DFT results

Calculations on a sheet of Sb3AsSe6 (space group P21/m) (2 layers) with r2SCAN+D4 yield a VBM depth below vacuum of 5.0 eV.
With r2SCAN+D4, we obtain for the (010) facet of AgBi₂O₃F (space group No. 11) (film thickness 3.5 Å) a VBM depth below vacuum of 5.0 eV.
Calculations on a sheet of InGaSTe with SOGGA (remark: doubtful) yield a VBM depth below vacuum of 5.9 eV.
Calculations on the (110) facet of Fr₂KYBr₆ (space group No. 225) (film thickness 8.2 Å) with HSE06 yield a VBM depth below vacuum of 7.0 eV.
Calculations on the (001) facet of SrTeO₄ (space group No. 15) (film thickness 6.2 Å) with HSE03 yield a VBM depth below vacuum of 7.2 eV.
Calculations on the (112̄0) facet of MgAgCl₃ (space group No. 148) (film thickness 6.5 Å) with r2SCAN yield a VBM depth below vacuum of 7.3 eV.
Calculations on the (100) facet of Al₃PAs₂ (space group No. 5) (film thickness 5.9 Å) with r2SCAN yield a VBM depth below vacuum of 5.6 eV.
With optPBE-vdW, we obtain for the (10-10) surface of Zn3S2Te (space group P63mc) (6.8 Å film) a VBM depth below vacuum of 4.8 eV.
Calculations on the (110) facet of Tl₅BiSe₄ (space group No. 12) (film thickness 8.3 Å) with LAK yield a VBM depth below vacuum of 4.9 eV.
With r2SCAN, we obtain for the (100) facet of Na₂AgPO₄ (space group No. 121) (film thickness 9.6 Å) a VBM depth below vacuum of 5.0 eV.
With HSE06, we obtain for the (010) facet of SrAgBiSe₃ (space group No. 11) (film thickness 8.4 Å) a VBM depth below vacuum of 5.7 eV.
With PBEsol, we obtain for a 2D sheet of BaBi₂O₄ (space group No. 166) (1-layer) a VBM depth below vacuum of 4.5 eV.
With HSE06, we obtain for the (112̄0) facet of AuCoO₂ (space group No. 166) (film thickness 7.2 Å) a VBM depth below vacuum of 4.8 eV.
Calculations on the (100) facet of ordered SrS₀.₈Se₀.₂ (space group No. 12) (film thickness 6.1 Å) with LDA yield a VBM depth below vacuum of 3.3 eV.
With HSE06@PBE, we obtain for the (100) facet of ordered CdSe₀.₅Te₀.₅ (space group No. 31) (film thickness 8.9 Å) a VBM depth below vacuum of 6.0 eV.
Calculations on the (101̄0) facet of CaCuBi (space group No. 186) (film thickness 4.0 Å) with PBEsol yield a VBM depth below vacuum of 3.6 eV.
With PBEsol, we obtain for the (112̄0) facet of ordered Mg₀.₄Zn₀.₆S₀.₈Te₀.₂ (space group No. 160) (film thickness 7.9 Å) a VBM depth below vacuum of 5.7 eV.
Calculations on the (100) facet of RbAuS₂ (space group No. 63) (film thickness 5.7 Å) with r2SCAN yield a VBM depth below vacuum of 4.2 eV.
Calculations on a 2D sheet of TaWReS₆ (space group No. 8) (1-layer) with optB88-vdW yield a VBM depth below vacuum of 5.8 eV.
Calculations on the (100) facet of ordered AgIn₀.₅Ga₀.₅Te₂ (space group No. 121) (film thickness 6.3 Å) with PBEsol yield a VBM depth below vacuum of 4.8 eV.
With r2SCAN, we obtain for the (010) surface of La4N2O3 (space group C2/m) (5.5 Å film) a VBM depth below vacuum of 2.9 eV.
With HISS+SOC, we obtain for a thin (110)-oriented layer of MgSbSe₂Br (thickness: approx. 11 Å, indexing: ordered cell) a VBM depth below vacuum of 6.4 eV.
With optB88-vdW, we obtain for a 2D sheet of ordered AuBr₀.₅I₀.₅ (space group No. 101) (1-layer) (remark: doubtful) a VBM depth below vacuum of 5.1 eV.
With PBEsol, we obtain for the (010) facet of AgBi₂Se₃Cl (space group No. 11) (film thickness 4.1 Å) a VBM depth below vacuum of 5.4 eV.